Calculated properties

Q: What does HSE06 ΔSCF on r2SCAN geometries give for an In atom (with a share of the trapped electrons; neighbours O at 2.05, 2.19, 2.28 and 2.57 Å; nearest metal Ga at 2.56 Å; 3.24 Å from the defect) at interstitial H (charge -1; as a hydroxyl; nearest metals In at 2.7 Å, In at 2.7 Å, In at 2.7 Å, Ga at 2.8 Å and In at 3.2 Å) in a-In-Ga-O (cation ratio In:Ga = 3:1) (remark: not checked against measurements; a learned potential made the glass; metals trap two of the electrons, and in HSE06 such forms are almost never as stable as charge +1; includes a lasting rearrangement of the glass; without the cell's charged background, about 0.2 eV higher per unit of positive charge)?
A: The core-level In 3d binding-energy shift (relative to its element's mean in the defect-free film) is -0.37 eV.

Q: What does LAK ΔSCF on r2SCAN geometries give for an In atom (with a share of the trapped electrons; neighbours O at 2.20, 2.25, 2.41 and 2.44 Å; nearest metal Zn at 2.67 Å; 2.06 Å from the defect) at an O vacancy holding one H (charge -1; as H on metal; the missing O was bonded to 2 In, 1 Ga and 1 Zn; nearest metals In at 2.1 Å, Ga at 2.1 Å, Zn at 2.2 Å, In at 2.3 Å and Zn at 3.3 Å) in amorphous InGaZnO4 (remark: not checked against measurements; a learned potential made the glass; it may ionize in a larger cell; metals trap two of the electrons, and in HSE06 such forms are almost never as stable as charge +1; without the cell's charged background, about 0.2 eV higher per unit of positive charge)?
A: The core-level In 3d binding-energy shift (relative to its element's mean in the defect-free film) is -0.57 eV.

Task: estimate the LAK ΔSCF on r2SCAN geometries result for an In atom (neighbours O at 2.16, 2.18, 2.18, 2.20, 2.23 and 2.34 Å; nearest metal Zn at 3.03 Å) in amorphous In-Zn oxide (In:Zn = 1:3) (defect-free, quenched sample 4) (remark: not checked against measurements; a learned potential made the glass).
Answer: core-level In 3d binding-energy shift (relative to its element's mean in the defect-free film) -0.02 eV

Q: What does LAK ΔSCF on r2SCAN geometries give for an In atom (neighbours O at 2.14, 2.27, 2.28, 2.33 and 2.33 Å; H at 1.79 and 2.40 Å; nearest metal Ga at 3.05 Å; 1.79 Å from the defect) at an O vacancy holding two H (charge 0; as two H on metals; the missing O was bonded to 1 In, 2 Ga and 1 Zn; nearest metals Zn at 1.9 Å, Ga at 2.0 Å, In at 2.2 Å, Ga at 3.0 Å and Ga at 3.2 Å) in amorphous In-Ga-Zn-O (In:Ga:Zn = 1:2:1) (remark: not checked against measurements; a learned potential made the glass; includes a lasting rearrangement of the glass)?
A: The core-level In 3d binding-energy shift (relative to its element's mean in the defect-free film) is -0.12 eV.

Task: estimate the HSE06 ΔSCF on r2SCAN geometries result for an In atom (with a share of the trapped electrons; neighbours O at 2.11, 2.16, 2.20 and 2.42 Å; nearest metal In at 2.92 Å; 1.77 Å from the defect) at an O vacancy (charge 0; the missing O was bonded to 3 In and 1 Zn; nearest metals In at 1.7 Å, In at 1.8 Å, In at 2.7 Å, Zn at 2.7 Å and In at 3.6 Å) in amorphous In-Ga-Zn-O (In:Ga:Zn = 5:1:3) (remark: not checked against measurements; a learned potential made the glass).
Answer: core-level In 3d binding-energy shift (relative to its element's mean in the defect-free film) -0.20 eV

Q: What does r2SCAN ΔSCF give for an In atom (with a share of the trapped electrons; neighbours O at 2.10, 2.14, 2.17 and 2.18 Å; nearest metal Zn at 2.79 Å; 4.47 Å from the defect) at interstitial H (charge -1; as a hydroxyl; nearest metals Zn at 2.3 Å, Zn at 2.3 Å, In at 2.5 Å, Zn at 2.6 Å and Zn at 2.6 Å) in amorphous In-Zn oxide (In:Zn = 1:5) (remark: not checked against measurements; a learned potential made the glass; it may ionize in a larger cell; metals trap two of the electrons, and in HSE06 such forms are almost never as stable as charge +1; includes a lasting rearrangement of the glass; without the cell's charged background, about 0.2 eV higher per unit of positive charge)?
A: The core-level In 3d binding-energy shift (relative to its element's mean in the defect-free film) is -0.80 eV.

Q: What does r2SCAN ΔSCF give for a complex of interstitial O and a Si substitutional on In in c-indium oxide (charge +1, on the In site with 6 O at 2.13 to 2.23 Å, atom: In with 6 O at 2.11 to 2.51 Å, 3.2 Å from the defect) (remark: such values missed their lab check, which had only other elements)?
A: The core-level In 3d binding-energy shift (relative to the same site in the perfect crystal) is 0.47 eV, the core-level In 3d binding-energy shift (relative to the mean over In's sites in the perfect crystal) is 0.49 eV, the initial-state part of the In 3d shift (relative to the same site in the perfect crystal) is 0.49 eV and the final-state (screening) part of the In 3d shift (relative to the same site in the perfect crystal) is -0.02 eV.

Q: What does r2SCAN ΔSCF give for the metal atom (of those within 4 Å) whose 1s level changes most at interstitial H (charge +1) in amorphous In-Ga-Zn-O (In:Ga:Zn = 10:1:1) (remark: not checked against measurements; a learned potential made the glass; without the cell's charged background, about 0.2 eV higher per unit of positive charge; some sites aren't minima in HSE06; some sites include a lasting rearrangement of the glass)?
A: The core-level In 3d binding-energy shift (relative to its element's mean in the defect-free film, mean over 10 sites where that is In) is 0.18 eV, the core-level In 3d binding-energy shift (relative to its element's mean in the defect-free film, lowest of 10 sites where that is In) is -0.30 eV, the core-level In 3d binding-energy shift (relative to its element's mean in the defect-free film, highest of 10 sites where that is In) is 0.57 eV, the core-level In 3d binding-energy shift (relative to its element's mean in the defect-free film, mean over the 3 sites where it's bonded to 5 O) is 0.34 eV and the core-level In 3d binding-energy shift (relative to its element's mean in the defect-free film, mean over the 6 sites where it's bonded to 6 O) is 0.10 eV.

Q: What does r2SCAN ΔSCF on HSE06 geometries give for an In atom (bonded to 4 O at 2.00 to 2.12 Å; 1.9 Å into the amorphous InGaZnO4 from the interface) in a stack of SiO2 on InGaZnO4 (both amorphous) (remark: atoms' shifts narrowly missed their lab check; one small model of the interface)?
A: The core-level In 3d binding-energy shift (relative to the mean line inside the amorphous InGaZnO4) is 0.47 eV.

Q: What does r2SCAN ΔSCF give for an In atom (neighbours O at 2.07, 2.10, 2.15, 2.21 and 2.21 Å; nearest metal Zn at 3.04 Å) in amorphous In-Ga-Zn-O (In:Ga:Zn = 1:1:4) (melt-quench model no. 2, without defects) (remark: not checked against measurements; a learned potential made the glass)?
A: The core-level In 3d binding-energy shift (relative to its element's mean in the defect-free film) is 0.10 eV.

Task: estimate the r2SCAN ΔSCF result for a metal with a share of the trapped electrons at an O vacancy (charge 0) in a-In-Zn-O (cation ratio In:Zn = 1:1) (remark: not checked against measurements; a learned potential made the glass; some sites may ionize in a larger cell; some sites aren't minima in HSE06; some sites include a lasting rearrangement of the glass).
Answer: core-level In 3d binding-energy shift (relative to its element's mean in the defect-free film, mean over 15 sites where that is In) -0.15 eV, core-level In 3d binding-energy shift (relative to its element's mean in the defect-free film, lowest of 15 sites where that is In) -0.63 eV, core-level In 3d binding-energy shift (relative to its element's mean in the defect-free film, highest of 15 sites where that is In) 0.20 eV, scatter (1σ) of the core-level In 3d binding-energy shift (over 15 sites where that is In) 0.20 eV, core-level In 3d binding-energy shift (relative to its element's mean in the defect-free film, mean over the 5 sites where it's bonded to 3 O) -0.12 eV and core-level In 3d binding-energy shift (relative to its element's mean in the defect-free film, mean over the 6 sites where it's bonded to 4 O) -0.16 eV

Task: estimate the r2SCAN ΔSCF result for a metal with a share of the trapped electrons at an O vacancy holding one H (charge -1; with two electrons trapped on metals) in amorphous In-Ga-Zn oxide (In:Ga:Zn = 2:3:1) (remark: not checked against measurements; a learned potential made the glass; without the cell's charged background, about 0.2 eV higher per unit of positive charge; most sites may ionize in a larger cell; some sites include a lasting rearrangement of the glass; most sites are probably less stable than at charge +1).
Answer: core-level In 3d binding-energy shift (relative to its element's mean in the defect-free film, mean over 5 sites where that is In) -0.30 eV, core-level In 3d binding-energy shift (relative to its element's mean in the defect-free film, lowest of 5 sites where that is In) -0.70 eV and core-level In 3d binding-energy shift (relative to its element's mean in the defect-free film, highest of 5 sites where that is In) 0.21 eV

Q: What does LAK ΔSCF on r2SCAN geometries give for an In atom (neighbours O at 1.99, 2.03, 2.10 and 2.13 Å; nearest metal Zn at 3.16 Å; 2.36 Å from the defect) at an O vacancy (charge +2; the missing O was bonded to 1 In, 1 Ga and 2 Zn; nearest metals Zn at 2.1 Å, Zn at 2.2 Å, In at 2.4 Å, Ga at 2.5 Å and In at 3.0 Å) in amorphous In-Ga-Zn-O (In:Ga:Zn = 2:1:3) (remark: not checked against measurements; a learned potential made the glass; without the cell's charged background, about 0.2 eV higher per unit of positive charge)?
A: The core-level In 3d binding-energy shift (relative to its element's mean in the defect-free film) is 0.01 eV.

Task: estimate the r2SCAN ΔSCF result for an In atom (with a share of the trapped electrons; neighbours O at 2.16, 2.18, 2.22 and 2.26 Å; nearest metal In at 2.80 Å; 3.87 Å from the defect) at interstitial H (charge -1; as a hydroxyl; nearest metals In at 2.6 Å, In at 2.7 Å, Zn at 2.8 Å, Ga at 2.8 Å and Zn at 3.2 Å) in amorphous In-Ga-Zn-O (In:Ga:Zn = 2:1:1) (remark: not checked against measurements; a learned potential made the glass; it may ionize in a larger cell; metals trap two of the electrons, and in HSE06 such forms are almost never as stable as charge +1; without the cell's charged background, about 0.2 eV higher per unit of positive charge).
Answer: core-level In 3d binding-energy shift (relative to its element's mean in the defect-free film) -0.71 eV

Q: What does LAK ΔSCF on r2SCAN geometries give for an In atom (with a share of the trapped electrons; neighbours O at 2.15, 2.19, 2.27 and 2.31 Å; nearest metal In at 2.78 Å; 1.77 Å from the defect) at an O vacancy holding one H (charge -1; as H on metal; the missing O was bonded to 3 In; nearest metals In at 1.8 Å, In at 2.0 Å, In at 2.5 Å, Zn at 2.6 Å and In at 3.6 Å) in amorphous In-Ga-Zn-O (In:Ga:Zn = 3:1:1) (remark: not checked against measurements; a learned potential made the glass; metals trap two of the electrons, and in HSE06 such forms are almost never as stable as charge +1; without the cell's charged background, about 0.2 eV higher per unit of positive charge)?
A: The core-level In 3d binding-energy shift (relative to its element's mean in the defect-free film) is -0.28 eV.

Task: estimate the r2SCAN ΔSCF result for a Cu substitutional on Ga in CuAu-I ordered GaInAs2 (In and Ga in alternate (001) planes (the real alloy is mostly random), charge -2, atom: In with 4 As at 2.59 to 2.65 Å, 4.1 Å from the defect) (remark: such values missed their lab check, which had only other elements; one k-point can split like atoms by about 0.3 eV).
Answer: core-level In 3d binding-energy shift (relative to the perfect crystal) -0.51 eV, initial-state part of the In 3d shift (relative to the perfect crystal) -0.50 eV and final-state (screening) part of the In 3d shift (relative to the perfect crystal) -0.01 eV